Computed values

compound; system; method; remark; result
wurtzite AlN with Zn on 8.33% of the cation sites and Zr on 8.33% of the cation sites; (0001) film at -2% biaxial strain, one quasi-random Al40Zn4Zr4N48 cell, lowest unconstrained path found for polarization reversal in 48 formula units; r2SCAN+rVV10; not checked against measurements; energy barrier for polarization reversal 93.1 meV per formula unit
cerium-doped ZrO2 in the polar Pca2_1 phase, Ce on 6.25% of cation sites; biaxially strained (+2%) (001) film, single Zr30Ce2O64 SQS, coherent polarization reversal, O-crossing path through Pbcm (cation planes traversed); r2SCAN+rVV10; not checked against measurements; "energy barrier for polarization reversal 137.6 meV per formula unit; energy of the switched state relative to the initial state, with the dopant sites unchanged -0.1 meV per formula unit; half of the polarisation reversal 2P_s along the c-axis 71.6 μC/cm2"
polar orthorhombic (Pca21) HfO2 with Ba on 3.12% of the cation sites and Ta on 6.25% of the cation sites; at zero stress, one Hf29Ta2BaO64 SQS realization, spatially uniform switching, roles of polar and spacer layers exchanged; DFT (LDA); not checked against measurements; "energy barrier for polarization reversal 111.6 meV per formula unit; energy of the switched state relative to the initial state, with the dopant sites unchanged 0.3 meV per formula unit; half of the polarisation reversal 2P_s along the c-axis 56.6 μC/cm2"
polar Pca2₁ orthorhombic Hf0.5Zr0.5O2; (011) film, +2% biaxial strain, Hf16Zr16O64 SQS cell, homogeneous polarization switching via the tetragonal phase; DFT-PBEsol; "not checked against measurements; the band's highest image may be no saddle; the tetragonal structure is distorted"; energy barrier for polarization reversal 58.2 meV per formula unit
wurtzite AlN co-doped with Be (12.5% of cation sites) and Ge (12.5% of cation sites); unstressed, one Al36Be6Ge6N48 SQS, uniform polarity inversion across the flat-layer hexagonal state; DFT-r2SCAN; not checked against measurements; "energy barrier for polarization reversal 299.9 meV per formula unit; energy of the switched state relative to the initial state, with the dopant sites unchanged -0.9 meV per formula unit; half of the polarisation reversal 2P_s along the c-axis 138.4 μC/cm2"
polar orthorhombic (Pca21) HfO2 with Ba on 6.25% of the cation sites and compensating vacancies on 3.12% of the O sites; (111) film at 0% biaxial strain, one quasi-random Hf30Ba2O62 cell, lowest unconstrained path found for polarization reversal in 32 formula units; DFT-r2SCAN; not checked against measurements; energy barrier for polarization reversal 29.9 meV per formula unit
cerium-doped HfO2 in the polar Pca2_1 phase, Ce on 12.5% of cation sites; (111) layer, 0% biaxial strain, one quasi-random Hf28Ce4O64 structure, lowest polarization-inversion path found with no constraint on the path, 32 formula units; DFT-PBEsol; not checked against measurements; energy barrier for polarization reversal 49.4 meV per formula unit
polar orthorhombic (Pca21) ZrO2 with Mg on 3.12% of the cation sites and W on 3.12% of the cation sites; stress-free, one quasi-random Zr30MgWO64 cell, lowest unconstrained path found for polarization reversal in 32 formula units; DFT (LDA); not checked against measurements; energy barrier for polarization reversal 22.0 meV per formula unit